Simulation summary

Formula & Space group & Case & Method & Result \\
\hline
D019 Fe₃Ge & - & Pb dopant on a Ge site (PbGe), dopant: Pb, 16.7% & TASK & density of states within about 0.4 eV of the Fermi level 0.529 states/eV per atom; spin polarisation near the Fermi level -37.53 %; net spin moment of the cell 47.29 μB; largest spin moment on one atom 2.689 μB \\
monoclinic GdH₂O₂Cl & P2₁/m & - & MS0 & largest spin moment on one atom 6.832 μB \\